FeNi₂ [P6̄2m] by EAM (force field) → V/N 11 Å³/atom
CrPd₂Au₆ [C2/m] by PBEsol (remark: not the ground state) → V/N 16 Å³/atom
SrAu₂Al [Cmcm] by PBEsol → V/N 23 Å³/atom
Cu5Ag4 [I4/mmm] by EAM (force field) → V/N 15 Å³/atom